When phosphorus dissolved at low concentration in PtSi2 [No. 58] is calculated with r2SCAN, the dissolution energy of phosphorus is -0.24 eV, the ΔH_sol(P) at saturation is 0.44 eV and the volume change per P solute atom is -1.2 Å3.
We ran r2SCAN on a dilute P solute in HfZr3C4 [Pm-3m] and found that its dissolution energy of phosphorus is -1.23 eV, its ΔH_sol(P) at saturation is 1.17 eV and its volume change per P solute atom is 10.7 Å3.
When phosphorus dissolved at low concentration in Co2N [No. 58] is calculated with r2SCAN, the dissolution energy of phosphorus is 0.07 eV, the ΔH_sol(P) at saturation is 1.44 eV and the volume change per P solute atom is 9.7 Å3.
When phosphorus dissolved at low concentration in ScZr5N6 [No. 12] is calculated with r2SCAN, the dissolution energy of phosphorus is -0.36 eV, the ΔH_sol(P) at saturation is 2.52 eV and the volume change per P solute atom is 12.6 Å3.